| Compound | Case | Functional | Remark | m*_opt (electrons) [m_e] | Intraband plasma frequency [eV] |
|---|---|---|---|---|---|
| Br-doped 2H-MoTe2 (P63/mmc) with 1.56% of Te sites substituted (4.1×10²⁰ cm⁻³) | bulk van der Waals crystal, ordered neutral dopants, lattice fixed at undoped-host r2SCAN+rVV10 values, 3m site, without spin-orbit coupling | r²SCAN on r²SCAN+rVV10 geometries | the same calculation in HSE06 missed its lab check; another form is close in energy, and other methods may prefer it; the sampled k-points may miss some valleys | 0.623 | 0.947 |
| diamond (Fd-3m structure) in which antimony substitutes for 1.56% of the carbon atoms (2.8×10²¹ impurities per cubic centimeter) | neutral dopants in a periodic supercell, undoped r2SCAN lattice parameters, without SOC | HSE06 on r²SCAN geometries | this method missed its lab check | 0.436 | 2.96 |